formula & system & functional & remark & result \\
\hline
amorphous InGaZnO4 & Ga atom (bonded to 5 O; 2.33 Å from the defect) at an O vacancy holding two H (charge +2; as one H on metal and a hydroxyl; the missing O was bonded to 1 In and 2 Ga; nearest metals Ga at 1.9 Å, Ga at 2.1 Å, In at 2.3 Å, Zn at 2.9 Å and Zn at 3.1 Å) & LAK on r2SCAN geometries & such values missed their lab check; a learned potential made the glass; includes a lasting rearrangement of the glass; the sign means little, as η is near 1 & quadrupole coupling C_Q of ⁷¹Ga -13.6 MHz \\
amorphous mixed oxide of indium, gallium and zinc in the atomic proportions 1:3:2 & Ga atom (with a share of the trapped electrons; neighbours O at 1.85, 1.89 and 1.97 Å; nearest metal In at 2.64 Å; 1.71 Å from the defect) at an O vacancy (charge 0; the missing O was bonded to 3 In and 1 Ga; nearest metals Ga at 1.7 Å, In at 2.2 Å, In at 2.5 Å, In at 2.6 Å and Zn at 3.1 Å) & LAK on r2SCAN geometries & such values missed their lab check; a learned potential made the glass; the sign means little, as η is near 1 & quadrupole coupling C_Q of ⁷¹Ga -25.3 MHz; field-gradient asymmetry η 0.95 \\